Task: estimate the DFT (PBEsol) result for Vac(Ge)^{×} (site 6 of 8) in SnGe4 (Cm, No. 8) (30-atom cell, Ge-rich).
Answer: formation energy 1.67 eV

Task: estimate the MACE-MPA-0 (machine-learned potential) result for a neutral Sc vacancy (site 3 of 5) in YSc5AlN7 (Cm) (42-atom cell, from the pure elements).
Answer: formation energy 7.52 eV